First-principles data

| Crystal | Space group | System | Functional | Remark | Result |
|---|---|---|---|---|---|
| wurtzite beryllium oxide | P63mc, hexagonal | interstitial Ag atom | DD-RSH-CAM | a lower state may be missing; the guest may have taken a host atom's site; the carriers may be the host's own; less sure for a partly filled d or f shell; the host's gap may be too wide; this method missed its lab check | donor level (0/+1) above Ev 7.95 eV; donor level (0/+1) below Ec 3.71 eV; acceptor level (−1/0) above Ev 8.55 eV; acceptor level (−1/0) below Ec 3.11 eV |
| one Au interstitial in FSG (SiOF) with 7% F | - | mean over cells' lowest sites | PBEsol on r2SCAN geometries | not checked against measurements; the glass is a bond-switching model; inside a band | double donor level (+1/+2) above Ev -0.98 eV |
| 4H-silicon carbide | - | complex formed by Si on the C site and an interstitial F atom, on the hexagonal site of C, net spin 0 μB at charge +1 and 1 μB at charge 0, in a metastable form at charge +1 | DD-r2SCAN | one charge is never the lowest (negative U) | donor level (0/+1) above Ev 1.97 eV; donor level (0/+1) below Ec 1.53 eV |
| zinc-blende ZnS | F-43m | interstitial Mn | r2SCAN with HSE06 band edges | a lower state may be missing; less sure for a partly filled d or f shell; the host's gap may be too narrow | double donor level (+1/+2) above Ev 2.12 eV; double donor level (+1/+2) below Ec 1.26 eV; donor level (0/+1) above Ev 3.07 eV; donor level (0/+1) below Ec 0.31 eV |